Computed values

Crystal  Symmetry  System  Theory  Remark  Result
MoReS4  P-6m2  -  DFT (PBE)  doubtful: it includes the strain energy of another functional's geometry  energy of formation -0.5 eV/atom
LiSbSe₂  P3m1  -  DFT-LDA  -  calculated band gap 0.4 eV
Ca3GeS  Imma  -1.5% uniaxial strain along [010]  DFT (PBEsol)  -  energy relative to the unstrained cell 0.993 meV/atom; uniaxial stress, positive in tension -0.782 GPa
Ga2AlP2As  Imm2  -  GFN1-xTB (tight binding)  without LO-TO splitting  top optical phonon 393 cm-1